Calculated properties

Ba₂Mg₆Sn₃ (P-62m, hexagonal) by DFT (PBEsol) => compression modulus 36 GPa
Y₂Au₂SiGe (Cm, monoclinic) by DFT (PBEsol) => compression modulus 105 GPa
Nb₂CrCo (P4/mmm, tetragonal) by r2SCAN meta-GGA (remark: doubtful: a missing or small moment may come from starting with too little spin, or none) => compression modulus 218 GPa
LiRuO₃ (C2/m, monoclinic) by HSE06 hybrid DFT => compression modulus 111 GPa
AuAlSe₂ (C2/m, monoclinic) by r2SCAN meta-GGA => compression modulus 69 GPa
In2Ga2STe3 (R3m) by r2SCAN meta-GGA => compression modulus 40 GPa
IrRhCo₂Al₄ (P4/mmm, tetragonal) by MACE-MPA-0 (machine-learned potential) => compression modulus 207 GPa
Ca₃RhGa₃Ge₂ (P-62m, hexagonal) by PET-OMAD-S (machine-learned potential) => compression modulus 68 GPa
In₂Ga₂Al₃N₇ (R3m, rhombohedral) by MACE-MPA-0 (machine-learned potential) => compression modulus 160 GPa
FePt₄Pd (P4/mmm, tetragonal) by EAM (force field) => compression modulus 250 GPa
SrAuP (Pmmm) by DFT (PBEsol) => compression modulus 72 GPa
V8AlGa3 (Immm) by PET-MAD-S 1.6 (machine-learned potential) => compression modulus 152 GPa
ZrRhAs (F-43m, cubic) by PET-OMat-S (machine-learned potential) => compression modulus 143 GPa
Ta₂TiCr₃P₃ (Amm2, orthorhombic) by PET-OMat-S (machine-learned potential) => compression modulus 233 GPa
Li₃TaNb₂Co₃Al₃ (Cc, monoclinic) by DFT (PBEsol) => compression modulus 137 GPa
In₄SiGeS₁₀ (P1, triclinic) by PET-OMat-S (machine-learned potential) => compression modulus 17 GPa
CsRbMgCrH₆ (P3m1, trigonal) by SevenNet-l3i5 (machine-learned potential) => compression modulus 14 GPa
FrInO₂ (I-42d, tetragonal) by DFT (PBEsol) => compression modulus 49 GPa
IrPd₃As₈ (R-3, rhombohedral) by PET-MAD-S 1.6 (machine-learned potential) => compression modulus 123 GPa
L12 Fe3Ga (Pm-3m) by r2SCAN meta-GGA => compression modulus 170 GPa
InGaAl₄N₂P₄ (Cm, monoclinic) by HSE06 hybrid DFT => compression modulus 108 GPa
Ca₆IrAg₅ (Cmmm, orthorhombic) by DFT (PBEsol) => compression modulus 48 GPa
CaYS2 (C2/m) by HSE06 hybrid DFT => compression modulus 78 GPa
V₂FeGa (Ama2, orthorhombic) by r2SCAN meta-GGA => compression modulus 209 GPa
Au₄Cu (I4/mmm, tetragonal) by DFT (PBEsol) => compression modulus 174 GPa
Ba₂La₆Te₃S₅ (Imm2, orthorhombic) by SevenNet-l3i5 (machine-learned potential) => compression modulus 52 GPa
Cs₃H₂F (Immm, orthorhombic) by PET-MAD-S 1.6+D3(BJ) (machine-learned potential) => compression modulus 13 GPa
Ti₃MnPd₄ (P4/mmm, tetragonal) by DFT (PBEsol) => compression modulus 186 GPa
PbSe (C2/m, monoclinic) by r2SCAN+rVV10 => compression modulus 23 GPa; vs experiment: PbSe (phase not stated): bulk modulus = 54.1 GPa (298 K, adiabatic)
ZnLaSn (I4/mmm) by r2SCAN meta-GGA => compression modulus 58 GPa
Mg8HfZr3Pb4 (I4/mmm) by PET-MAD-S 1.6 (machine-learned potential) => compression modulus 58 GPa
GdPd2Si3 (P6/mmm) by DFT (PBEsol) => compression modulus 137 GPa